Q: What does DFT-r2SCAN give for tetragonal La₂NiPt₄As₃ in P-4m2?
A: The absolute value of the nuclear quadrupole coupling constant of nickel is 9.37 MHz and the Ni NQR frequency ν_NQR (highest line) is 4.68 MHz.

Q: What does DFT-r2SCAN give for monoclinic CaCu₂V₂O₈ in P2₁/c?
A: The effective mass of electrons is 13.00 mₑ.